## HfAl [Cmcm], point defect V_Al
RPBE + transition-state theory with r²SCAN vibrations results
remark: the same calculation in r2SCAN missed its lab check on diffusion in compounds
log10 of the defect's own diffusion coefficient in cm²/s at 300 °C (along a): -15.4

## the Ta adatom on Al-terminated D022 Al3Ta(101), ideal cut, lowest-energy termination
r²SCAN + transition-state theory with r²SCAN vibrations results
remark: this method missed its lab check on pure metals' adatoms; its lowest form is Ta on Al's site plus Al adatom; a lower path may exist; this ideal face wouldn't be stable in equilibrium
log10 of the defect's own diffusion coefficient in cm²/s at 300 °C (along [010]): -16.8
log10 of the surface mass-transport diffusivity δD in cm³/s at 100 °C (along [010], stoichiometric crystal): -34.8
log10 of the surface mass-transport diffusivity δD in cm³/s at 300 °C (along [010], stoichiometric crystal): -26.5
log10 of the surface mass-transport diffusivity δD in cm³/s at 400 °C (along [010], stoichiometric crystal): -24.2

## missing Al atom in the fcc Al(210) surface, non-reconstructed surface
RPBE + transition-state theory with r²SCAN vibrations results
remark: the same calculation in r2SCAN missed its lab check on pure metals' adatoms; this ideal face wouldn't be stable in equilibrium
log10 of the defect's own diffusion coefficient in cm²/s at 300 °C (along [001]): -6.2

## titanium disilicide [Cmcm], point defect V_Si
RPBE + transition-state theory with r²SCAN vibrations results
remark: the same calculation in r2SCAN missed its lab check on diffusion in compounds
log10 of the defect's own diffusion coefficient in cm²/s at 300 °C (along b): -15.1

## Ru₂Al₃ [I4/mmm, #139], V_Ru-V_Al divacancy
PBEsol + transition-state theory with r²SCAN vibrations results
remark: the same calculation in r2SCAN missed its lab check on diffusion in compounds; uses lower magnetic states in which it wasn't relaxed
log10 of the defect's own diffusion coefficient in cm²/s at 300 °C (in the basal plane): -16.3

## Rh2Si [Pnma], V_RhV_Si
PBEsol + transition-state theory with r²SCAN vibrations results
remark: the same calculation in r2SCAN missed its lab check on diffusion in compounds; a lower path may exist
log10 of the defect's own diffusion coefficient in cm²/s at 300 °C (along c): -12.6

## calcium monosilicide [Cmcm], point defect Ca_i
r²SCAN + transition-state theory with r²SCAN vibrations results
remark: this method missed its lab check on diffusion in compounds; uses lower magnetic states in which it wasn't relaxed
log10 of the defect's own diffusion coefficient in cm²/s at 300 °C (along c): -12.3

## molybdenum [Im-3m], point defect V_Mo
r²SCAN + transition-state theory with r²SCAN vibrations results
remark: this method missed its lab check on diffusion in compounds, but not in pure metals
log10 of the defect's own diffusion coefficient in cm²/s at 300 °C: -13.5

## cobalt monosilicide [P213], Si_Co–V_Co defect complex
RPBE + transition-state theory with r²SCAN vibrations results
remark: the same calculation in r2SCAN missed its lab check on diffusion in compounds
log10 of the defect's own diffusion coefficient in cm²/s at 300 °C: -27.6

## Pd2Al3 [P-3m1], point defect V_Al
r²SCAN + transition-state theory with r²SCAN vibrations results
remark: this method missed its lab check on diffusion in compounds
log10 of the defect's own diffusion coefficient in cm²/s at 300 °C (in the basal plane): -11.1

## Al2Ca [Fd-3m], point defect V_Ca
RPBE + transition-state theory with r²SCAN vibrations results
remark: the same calculation in r2SCAN missed its lab check on diffusion in compounds
log10 of the defect's own diffusion coefficient in cm²/s at 300 °C: -7.2

## platinum dialuminide [Fm-3m], Al_Pt–V_Pt defect complex
PBEsol + transition-state theory with r²SCAN vibrations results
remark: the same calculation in r2SCAN missed its lab check on diffusion in compounds; a lower path may exist
log10 of the defect's own diffusion coefficient in cm²/s at 300 °C: -21.5

## missing aluminum atom on the D022 Al3V(101) surface terminated by aluminum, ideal bulk truncation, energetically most favorable termination
r²SCAN + transition-state theory with r²SCAN vibrations results
remark: this method missed its lab check on pure metals' adatoms; a lower form of the defect may exist; uses lower magnetic states in which it wasn't relaxed; this ideal face wouldn't be stable in equilibrium
log10 of the defect's own diffusion coefficient in cm²/s at 300 °C (across [010]): -9.2
log10 of the surface mass-transport diffusivity δD in cm³/s at 100 °C (across [010], stoichiometric crystal): -26.0
log10 of the surface mass-transport diffusivity δD in cm³/s at 300 °C (across [010], stoichiometric crystal): -20.1
log10 of the surface mass-transport diffusivity δD in cm³/s at 400 °C (across [010], stoichiometric crystal): -18.5

## adsorbed Lu atom on the Lu termination of C15 Al2Lu(100), ideal bulk truncation, energetically most favorable termination
PBEsol + transition-state theory with r²SCAN vibrations results
remark: the same calculation in r2SCAN missed its lab check on pure metals' adatoms; its lowest form is Lu on Al's site plus Al adatom; this ideal face wouldn't be stable in equilibrium
log10 of the defect's own diffusion coefficient in cm²/s at 300 °C (along the faster of two perpendicular surface axes): -11.0
log10 of the surface mass-transport diffusivity δD in cm³/s at 100 °C (along the faster of two perpendicular surface axes, stoichiometric crystal): -30.4
log10 of the surface mass-transport diffusivity δD in cm³/s at 300 °C (along the faster of two perpendicular surface axes, stoichiometric crystal): -23.2
log10 of the surface mass-transport diffusivity δD in cm³/s at 400 °C (along the faster of two perpendicular surface axes, stoichiometric crystal): -21.3

## Al5W [P6322], point defect V_Al
RPBE + transition-state theory with r²SCAN vibrations results
remark: the same calculation in r2SCAN missed its lab check on diffusion in compounds
log10 of the defect's own diffusion coefficient in cm²/s at 300 °C (along c): -8.1

## CuAl [C2/m], point defect V_Al, lattice parameter β = 125 deg
RPBE + transition-state theory with r²SCAN vibrations results
remark: the same calculation in r2SCAN missed its lab check on diffusion in compounds; its lowest form is Cu vacancy plus Cu on Al's site
log10 of the defect's own diffusion coefficient in cm²/s at 300 °C (along a): -9.6

## HfSi2 [Cmcm], Hf vacancy
r²SCAN + transition-state theory with r²SCAN vibrations results
remark: this method missed its lab check on diffusion in compounds; a lower path may exist
log10 of the defect's own diffusion coefficient in cm²/s at 300 °C (along a): -48.6

## Al8Mo3 [C2/m], point defect V_Al, lattice parameter β = 101 deg
r²SCAN + transition-state theory with r²SCAN vibrations results
remark: this method missed its lab check on diffusion in compounds
log10 of the defect's own diffusion coefficient in cm²/s at 300 °C (along b): -8.8

## nickel monosilicide [Pnma], Ni_Si–V_Si defect complex
PBEsol + transition-state theory with r²SCAN vibrations results
remark: the same calculation in r2SCAN missed its lab check on diffusion in compounds; its lowest form is Ni vacancy plus 2 × Ni on Si's site; a lower path may exist
log10 of the defect's own diffusion coefficient in cm²/s at 300 °C (along c): -17.3

## Al5Mo [R-3c], interstitial Mo
PBEsol + transition-state theory with r²SCAN vibrations results
remark: the same calculation in r2SCAN missed its lab check on diffusion in compounds; its lowest form is Mo on Al's site plus Al interstitial; a lower path may exist
log10 of the defect's own diffusion coefficient in cm²/s at 300 °C (in the basal plane): -8.4

## RhAl [Pm-3m], Rh on Al's site paired with one Al vacancy
r²SCAN + transition-state theory with r²SCAN vibrations results
remark: this method missed its lab check on diffusion in compounds
log10 of the defect's own diffusion coefficient in cm²/s at 300 °C: -20.6

## Al adatom on Al-terminated D023 Al3Zr(112), ideal bulk truncation, energetically most favorable termination
RPBE + transition-state theory with r²SCAN vibrations results
remark: the same calculation in r2SCAN missed its lab check on pure metals' adatoms
log10 of the defect's own diffusion coefficient in cm²/s at 300 °C (across [-110]): -9.0
log10 of the surface mass-transport diffusivity δD in cm³/s at 100 °C (across [-110], stoichiometric crystal): -28.9
log10 of the surface mass-transport diffusivity δD in cm³/s at 300 °C (across [-110], stoichiometric crystal): -21.8
log10 of the surface mass-transport diffusivity δD in cm³/s at 400 °C (across [-110], stoichiometric crystal): -19.9

## titanium trialuminide [I4/mmm], V_AlV_Ti, D0_22 structure
RPBE + transition-state theory with r²SCAN vibrations results
remark: the same calculation in r2SCAN missed its lab check on diffusion in compounds; a lower path may exist
log10 of the defect's own diffusion coefficient in cm²/s at 300 °C (along c): -18.9

## Os2Al3 [I4/mmm], point defect V_Os
PBEsol + transition-state theory with r²SCAN vibrations results
remark: the same calculation in r2SCAN missed its lab check on diffusion in compounds; a lower path may exist; uses lower magnetic states in which it wasn't relaxed
log10 of the defect's own diffusion coefficient in cm²/s at 300 °C (in the basal plane): -24.0